[RPBE ΔSCF on r2SCAN+rVV10 geometries] clean C54-TiSi2(001), F atom (bonded to Ti of the surface) of reacted CF (split into C (on Si and Ti) and F (on Ti)), θ = 0.64 nm⁻² (remark: its lab check passed, but had no case like this; the thin slab distorts; the surface is metastable, as it has a lower form; other products may be lower): F 1s core-level binding energy (CLBE, Fermi-level reference, aligned to one measured peak) = 683.70 eV
[r2SCAN ΔSCF on r2SCAN+rVV10 geometries] fluorinated monoclinic HfO2(-111) surface (18.3 F/nm²), surface F atom (bonded to 2 Hf; 3.1 Å below the adsorbate-free surface's top heavy atom) beside intact adsorbed AlCl3, θ = 0.76 nm⁻² (remark: its lab check passed, but had no case like this; the surface is metastable, as it has a lower form; a bond of the surface opens): F 1s BE (vs. E_vac of the adsorbate-free surface, one-point calibration to experiment) = 693.31 eV